Simulation summary

| compound | space group | system | functional | remark | surface energy [J/m2] |
|---|---|---|---|---|---|
| CoCu3Al4 | P4/mmm | (104) surface | r²SCAN | - | 1.3 |
| Sc$_{2}$V$_{3}$O$_{8}$(001) | C2/m | - | r²SCAN | - | 0.9 |
| Zn2TiO4 | P4322 | (001) surface | r²SCAN | may be polar | 1.6 |
| HfZrTaW3 | R3m | (02-21) surface | r²SCAN | - | 3.0 |
| Na7Cd2 | P-3m1 | (01-13) surface | r2SCAN+rVV10 | - | 0.3 |
| MnPd$_{2}$As(331) | Fm-3m | - | r²SCAN | - | 0.9 |
| Hf$_{3}$O(21-31) | R-3c | - | r²SCAN | - | 2.2 |
| Ti$_{6}$VIr$_{5}$(132) | Cmmm | - | r²SCAN | - | 2.1 |
| V3C | Cmcm | (131) surface | r²SCAN | - | 3.0 |
| CdIn$_{2}$Pb$_{3}$(110) | Cmmm | - | r²SCAN | - | 0.3 |
| geikielite (MgTiO$_{3}$) | - | (0001) surface | r²SCAN | - | 1.2 |
| TiVGeC(0001) | P6$_{3}$mc | - | r²SCAN | - | 2.4 |
| Ag$_{2}$CdSiSe$_{3}$S(101) | P1 | - | r²SCAN | perhaps lowered by a distortion | 0.4 |
| SrCu2O2 | I41/amd | (103) surface | r²SCAN | - | 0.9 |
| CaGe(BO$_{3}$)$_{2}$(01-12) | R-3 | - | r²SCAN | - | 1.1 |
| Y$_{3}$InS$_{6}$(221) | Cmc2$_{1}$ | - | r²SCAN | - | 0.6 |
| ordered In$_{0.5}$Al$_{0.5}$Sb(116) | I-42d | - | r²SCAN | - | 0.6 |
| zinc-blende CoN(110) | - | no spin | GGA-PBEsol | - | 1.4 |
| CaCd4O5 | P-6m2 | (11-20) surface | r²SCAN | - | 0.9 |
| Au2GeO3 | Cmc21 | (311) surface | r²SCAN | - | 0.6 |
| Ti8Rh7Al15 | Imm2 | (010) surface | r²SCAN | - | 2.1 |
| KSmS2 | R-3m | (0001) surface | r2SCAN+rVV10 | - | 0.7 |
| CaGa$_{2}$Se$_{4}$(011) | Fddd | - | r²SCAN | - | 0.4 |
| Ho$_{3}$GaO$_{6}$(221) | Cmc2$_{1}$ | - | r²SCAN | may be polar | 1.3 |